[DFT-PBEsol] Ni3Ga2Al in P4/mmm, No. 123, (110) slab, 8.1 Å film: average DOS within approximately ±0.2 eV of the Fermi level = 0.508 states/eV per atom
[SCAN0] chalcopyrite AgGaSe2, Te at the Ga position (Te_Ga), 25% Te: theoretical maximum gap around the Fermi energy = 1.648 eV, theoretical ε(lowest unoccupied) − ε(highest occupied) = 1.648 eV, M_tot per cell = 1 Bohr magnetons, maximum local spin moment = 0.409 Bohr magnetons; vs observed: undoped AgGaSe2 (chalcopyrite, I-42d): band gap = 1.8 eV (298 K)
[r2SCAN+D3(BJ)-ATM] delafossite AgInO2 in R-3m, No. 166, Zn at the In position (Zn_In), 1 in 7: maximum local spin moment = 0.072 Bohr magnetons
[DFT-HSE06] ordered Hg0.6Zn0.4Te in Cm, No. 8, Cu at the Zn position (Cu_Zn), 1 in 6: substitution energy = 1.29 eV
[DFT-HSE06] PtAg in Pmmn, No. 59 (remark: doubtful: it includes the strain energy of another functional's geometry): enthalpy of formation = -0.04 eV/atom
[DFT-r2SCAN] A15 Nb3Pt in Pm-3n, No. 223, Sc at the Pt position (Sc_Pt), 1 in 8: average DOS within approximately ±0.4 eV of the Fermi level = 0.961 states/eV per atom
[DFT-HSE06] ordered Sn0.25Ge0.375Si0.375 in Amm2, No. 38: theoretical maximum gap around the Fermi energy = 0.444 eV, theoretical ε(lowest unoccupied) − ε(highest occupied) = 0.444 eV
[DFT-PBEsol] beta-Sr2SiO4 in P21/c, Ir substituting for Si, 1 in 4 (remark: doubtful: the result may have an error that comes from the set-up or the analysis): maximum local spin moment = 1.226 Bohr magnetons